Simulation summary

Task: estimate the HSE06 + one-dimensional multiphonon theory result for B on Si's site next to interstitial Mn in diamond cubic Si (Fd-3m) (net spin 5 μB at charge +1 and 4 μB at charge 0) (remark: from an extrapolated curve; other routes probably dominate; such values missed their lab check badly, and real capture can be far faster).
Answer: direct multiphonon capture cross-section at 300 K (electron capture at charge +1) 1.1e-16 cm², direct multiphonon capture cross-section at 150 K (electron capture at charge +1) 2.6e-17 cm², direct multiphonon capture cross-section at 450 K (electron capture at charge +1) 3.9e-16 cm², direct multiphonon capture coefficient at 300 K (electron capture at charge +1) 2.3e-09 cm³/s and activation energy of the capture cross-section near 300 K (electron capture at charge +1) 0.07 eV

Q: What does HSE06 + one-dimensional multiphonon theory give for Rh_Hf in ordered Hf0.5Zr0.5O2 (Pc, No. 7) (total spin moment of 1 μB in the -2 charge state and 0 μB in the -3 charge state, with a metastable structure in the -2 charge state) (remark: depends on where the coupling is taken; such values missed their lab check badly, and real capture can be far faster)?
A: The direct multiphonon capture cross-section at 300 K (electron capture at charge -2) is 1.5e-19 cm², the direct multiphonon capture cross-section at 150 K (electron capture at charge -2) is 5.1e-21 cm², the direct multiphonon capture cross-section at 450 K (electron capture at charge -2) is 9.7e-19 cm², the direct multiphonon capture coefficient at 300 K (electron capture at charge -2) is 1.3e-12 cm³/s and the activation energy of the capture cross-section near 300 K (electron capture at charge -2) is 0.12 eV.

Q: What does HISS + one-dimensional multiphonon theory with HSE06 coupling give for C_B in c-boron nitride (total magnetic moment 0 μB for q = +1 and 1 μB for q = 0) (remark: one charge is never the lowest (negative U); from an extrapolated curve; other routes probably dominate; such values missed their lab check badly, and real capture can be far faster)?
A: The direct multiphonon capture cross-section at 300 K (electron capture at charge +1) is 7.4e-17 cm².

Task: estimate the DD-r2SCAN + one-dimensional multiphonon theory with HSE06 coupling result for the P_C-P_Si associate in 4H-silicon carbide (hk pair with h on the C sublattice and k on the Si sublattice, net magnetic moment 1 μB when the charge is +1 and 0 μB when it is 0) (remark: one charge is never the lowest (negative U); from an extrapolated curve; depends on where the coupling is taken; such values missed their lab check badly, and real capture can be far faster).
Answer: direct multiphonon capture cross-section at 300 K (hole capture at charge 0) 7.9e-24 cm²

Task: estimate the HISS + one-dimensional multiphonon theory with HSE06 coupling result for the Zn_Ga-V_Ga associate in wurtzite gallium nitride (P63mc, No. 186) (total spin moment of 0 μB in the 0 charge state and 1 μB in the -1 charge state, with a metastable structure in the -1 charge state) (remark: the same atoms are lower as another defect; such values missed their lab check badly, and real capture can be far faster).
Answer: direct multiphonon capture cross-section at 300 K (electron capture at charge 0) 4.9e-16 cm²

Q: What does DD-r2SCAN + one-dimensional multiphonon theory with HSE06 coupling give for the N_O-V_O associate in monoclinic hafnium oxide (P21/c, No. 14) (3-fold Hf-coordinated O site (mean distance 2.08 Å) and 3-fold Hf-coordinated O site (mean distance 2.08 Å), total magnetic moment 0 μB for q = +3 and 1 μB for q = +2, metastable configuration for q = +2) (remark: one charge is never the lowest (negative U); from an extrapolated curve; other routes probably dominate; depends on where the coupling is taken; such values missed their lab check badly, and real capture can be far faster)?
A: The direct multiphonon capture cross-section at 300 K (electron capture at charge +3) is 7.2e-18 cm².

Task: estimate the HISS + one-dimensional multiphonon theory with HSE06 coupling result for the B_Si-Cu_i associate in α-quartz silica (total spin moment of 1 μB in the -1 charge state and 0 μB in the -2 charge state, with a metastable structure in the -2 charge state) (remark: one charge is never the lowest (negative U); the repulsion is overstated; such values missed their lab check badly, and real capture can be far faster).
Answer: direct multiphonon capture cross-section at 300 K (electron capture at charge -1) 3e-18 cm²

Task: estimate the HISS + one-dimensional multiphonon theory with HSE06 coupling result for Cr on Al's site in wurtzite AlN (P63mc) (net spin 4 μB at charge -1 and 5 μB at charge -2) (remark: such values missed their lab check badly, and real capture can be far faster).
Answer: direct multiphonon capture cross-section at 300 K (electron capture at charge -1) 6.5e-18 cm²

Q: What does HISS + one-dimensional multiphonon theory with HSE06 coupling give for Ge on Si's site next to Ge on Si's site in beta-Si3N4 (P63/m) (net spin 0 μB at charge 0 and 1 μB at charge -1) (remark: one charge is never the lowest (negative U); the pair isn't bound at some charges; the carrier changes its orbital on the way; from an extrapolated curve; such values missed their lab check badly, and real capture can be far faster)?
A: The direct multiphonon capture cross-section at 300 K (electron capture at charge 0) is 9.7e-18 cm².

Q: What does HSE06 + one-dimensional multiphonon theory give for Sb_Ga in β-gallium oxide (Ga site, CN = 6 (O), d_avg = 2.00 Å, M = 0 μB (q = +2), 1 μB (q = +1)) (remark: one charge is never the lowest (negative U); from an extrapolated curve; near or past the s-wave limit, so it only shows fast capture; such values missed their lab check badly, and real capture can be far faster)?
A: The direct multiphonon capture cross-section at 300 K (electron capture at charge +2) is 1.1e-12 cm², the direct multiphonon capture cross-section at 150 K (electron capture at charge +2) is 1.4e-12 cm², the direct multiphonon capture cross-section at 450 K (electron capture at charge +2) is 1e-12 cm², the direct multiphonon capture coefficient at 300 K (electron capture at charge +2) is 2.4e-05 cm³/s and the activation energy of the capture cross-section near 300 K (electron capture at charge +2) is 0.00 eV.

Q: What does DD-r2SCAN + one-dimensional multiphonon theory with HSE06 coupling give for Co_Zn in zincite (zinc oxide) (total magnetic moment 4 μB for q = +1 and 3 μB for q = 0) (remark: other routes probably dominate; depends on where the coupling is taken; such values missed their lab check badly, and real capture can be far faster)?
A: The direct multiphonon capture cross-section at 300 K (electron capture at charge +1) is 1.3e-19 cm².

Task: estimate the HSE06 + one-dimensional multiphonon theory result for V_O in theta-alumina (3-coordinate O site, mean O–Al bond length 1.79 Å, spin-only moments 1 μB (charge +1) and 0 μB (charge 0), charge +1 in a higher-lying local minimum) (remark: one charge is never the lowest (negative U); other routes probably dominate; such values missed their lab check badly, and real capture can be far faster).
Answer: direct multiphonon capture cross-section at 300 K (electron capture at charge +1) 5.3e-20 cm², direct multiphonon capture cross-section at 150 K (electron capture at charge +1) 1.5e-20 cm², direct multiphonon capture cross-section at 450 K (electron capture at charge +1) 3.6e-19 cm², direct multiphonon capture coefficient at 300 K (electron capture at charge +1) 1e-12 cm³/s and activation energy of the capture cross-section near 300 K (electron capture at charge +1) 0.10 eV